DFT results

| formula | space group | case | theory | remark | result |
|---|---|---|---|---|---|
| BaIrIn4 | Pmma | hole carriers | HSE06 with spin–orbit coupling | - | Seebeck coefficient α for a doping density of 1e+18/cm³ at 600 K 9 μV K⁻¹; Seebeck coefficient α for a doping density of 1e+19/cm³ at 600 K 9 μV K⁻¹; Seebeck coefficient α for a doping density of 1e+20/cm³ at 600 K 9 μV K⁻¹ |
| Cu2Te2Se5 | C2/m | electrons | r2SCAN with spin–orbit coupling | The undoped crystal's own electrons and holes change the coefficient by 10 μV/K or more up to 10²⁰ per cm³ at 300 K, up to 10²¹ at 600 K and up to 10²¹ at 900 K, and the second set's often at heavier doping and lower temperature too. Those values, of which some even have their sign reversed, hang on the overlap, and on giving electrons and holes the same relaxation time. r2SCAN can close a real gap | Seebeck coefficient α for a doping density of 1e+18/cm³ at 600 K 13 μV K⁻¹; Seebeck coefficient α for a doping density of 1e+19/cm³ at 600 K 12 μV K⁻¹; Seebeck coefficient α for a doping density of 1e+20/cm³ at 600 K 3 μV K⁻¹ |
| Bi4Te3Se3 | R3m | holes | r2SCAN with spin–orbit coupling | The undoped crystal's own electrons and holes change the coefficient by 10 μV/K or more up to 10¹⁹ per cm³ at 300 K, up to 10²⁰ at 600 K and up to 10²⁰ at 900 K, and the second set's often at heavier doping and lower temperature too. Those values hang on the gap, and on giving electrons and holes the same relaxation time. r2SCAN usually makes a gap too narrow. HSE06 gives these bands a gap of 0.17 eV | Seebeck coefficient α for a doping density of 1e+18/cm³ at 600 K 38 μV K⁻¹; Seebeck coefficient α for a doping density of 1e+19/cm³ at 600 K 110 μV K⁻¹ |
| Ba2SnS3F2 | Pnma | hole carriers | r2SCAN with spin–orbit coupling | - | Seebeck coefficient α for a doping density of 1e+18/cm³ at 600 K 715 μV K⁻¹; Seebeck coefficient α for a doping density of 1e+19/cm³ at 600 K 517 μV K⁻¹; Seebeck coefficient α for a doping density of 1e+20/cm³ at 600 K 322 μV K⁻¹; Seebeck coefficient α for a doping density of 1e+21/cm³ at 600 K 144 μV K⁻¹ |
| BiSb3Te6 | R-3m | hole carriers | HSE06 with spin–orbit coupling | - | Seebeck coefficient α for a doping density of 1e+21/cm³ at 600 K 55 μV K⁻¹ |
| ZrI2 | Pmn21 | holes | r2SCAN with spin–orbit coupling | The undoped crystal's own electrons and holes change the coefficient by 10 μV/K or more up to 10¹⁸ per cm³ at 300 K, up to 10²⁰ at 600 K and up to 10²⁰ at 900 K, and the second set's often at heavier doping and lower temperature too. Those values, of which some even have their sign reversed, hang on the gap, and on giving electrons and holes the same relaxation time. r2SCAN usually makes a gap too narrow. HSE06 gives these bands a gap of 0.65 eV | Seebeck coefficient α for a doping density of 1e+18/cm³ at 600 K -9 μV K⁻¹ |
| MgZn4Te5 | P3m1 | free carriers (electrons) | HSE06 with spin–orbit coupling | - | Seebeck coefficient α for a doping density of 1e+18/cm³ at 600 K -354 μV K⁻¹; Seebeck coefficient α for a doping density of 1e+19/cm³ at 600 K -182 μV K⁻¹; Seebeck coefficient α for a doping density of 1e+20/cm³ at 600 K -99 μV K⁻¹ |
| Bi(SO4)F | C2/m | hole carriers | HSE06 with spin–orbit coupling | - | Seebeck coefficient α for a doping density of 1e+18/cm³ at 600 K 716 μV K⁻¹; Seebeck coefficient α for a doping density of 1e+19/cm³ at 600 K 518 μV K⁻¹; Seebeck coefficient α for a doping density of 1e+20/cm³ at 600 K 320 μV K⁻¹; Seebeck coefficient α for a doping density of 1e+21/cm³ at 600 K 126 μV K⁻¹ |